Computed values

| Formula | Theory | Remark | Dissociation energy at 0 K [eV] |
|---|---|---|---|
| SnH2I + H⁺ dissociation channel of isolated SnH3I⁺ | ωB97M-V//ωB97X-D3(BJ) | not checked against measurements | 7.44 |
| the gas-phase dissociation TeCl(OEt)⁻ → TeCl⁻ + OEt | ωB97M-V//ωB97X-D3(BJ) | not checked against measurements; a structure keeps a stray imaginary mode | 1.79 |
| dissociation of Ru(CO)2(PF3)⁺ into Ru(CO)2 and PF3⁺ in the gas phase | ωB97M-V//ωB97X-D3(BJ) | not checked against measurements | 5.82 |
| gas-phase dissociation MgCl(OtBu)⁻ → MgCl + OtBu⁻ | ωB97M-V//ωB97X-D3(BJ) | not checked against measurements | 3.03 |
| gas-phase dissociation InMe2Br⁻ → InMeBr + CH3⁻ | ωB97M-V//ωB97X-D3(BJ) | not checked against measurements | 3.51 |
| the gas-phase dissociation ZrHCl⁺ → ZrCl + H⁺ | ωB97M-V//ωB97X-D3(BJ) | not checked against measurements; a ground state's spin is unsure | 9.57 |
| the gas-phase dissociation SiF2(NHtBu)⁺ → SiF2⁺ + NHtBu | ωB97M-V//ωB97X-D3(BJ) | not checked against measurements | 6.03 |
| the gas-phase dissociation InCl2(NEt2)⁺ → InCl2 + NEt2⁺ (rearranged) | ωB97M-V//ωB97X-D3(BJ) | not checked against measurements; the ion is at best metastable | -0.27 |